otherwise H-passivated (110) surface of Si, band of the Si-H stretch of SiH bonded to three Si (2 modes per cell) at the reacting site after the step SiH3Cl(g) → SiH3* + Cl* (at two bonded surface atoms (bare Si and bare Si)), cell area 1.3 nm² | r²SCAN+rVV10 (remark: the product may have lower forms) | minimum harmonic wavenumber among the band's modes 2168 cm⁻¹ | ν̃_harm of the band's highest-wavenumber component 2176 cm⁻¹
α-cristobalite SiO2(101) with 2.4 trimethylsilyl-capped oxygen atoms and 2.4 OH groups per nm², band of the symmetric C-H stretch of CH3 bonded to Si (12 modes per cell), cell area 1.6 nm² | r²SCAN+rVV10 (remark: such values missed their lab check in r2SCAN+rVV10; one of several forms of this termination) | minimum harmonic wavenumber among the band's modes 3003 cm⁻¹ | ν̃_harm of the band's highest-wavenumber component 3028 cm⁻¹
Si3N4 (amorphous, surface NH2: 4.3 nm⁻², surface NH: 4.3 nm⁻²), band of the bend of NH bonded to two Si (the 2nd highest in wavenumber of 3 such; 3 modes per cell), cell area 1.2 nm² | r²SCAN+rVV10 (remark: such values missed their lab check in r2SCAN+rVV10; one small patch, and a learned potential made the glass) | minimum harmonic wavenumber among the band's modes 1080 cm⁻¹ | ν̃_harm of the band's highest-wavenumber component 1137 cm⁻¹ | harmonic wavenumber for polarization perpendicular to the surface 1130 cm⁻¹ | harmonic vibrational frequency (E ∥ surface) 1106 cm⁻¹
otherwise H-terminated Ge(001)-2×1, band of the umbrella of SiH3 bonded to Ge (2 modes per cell) at the reacting site after the step Si2H6(g) → SiH3* + SiH3* (at the two atoms of one dimer (bare Ge and bare Ge)), cell area 2.6 nm² | r²SCAN+rVV10 (remark: the product may have lower forms) | minimum harmonic wavenumber among the band's modes 845 cm⁻¹ | ν̃_harm of the band's highest-wavenumber component 861 cm⁻¹ | harmonic wavenumber for polarization perpendicular to the surface 861 cm⁻¹ | harmonic vibrational frequency (E ∥ surface) 845 cm⁻¹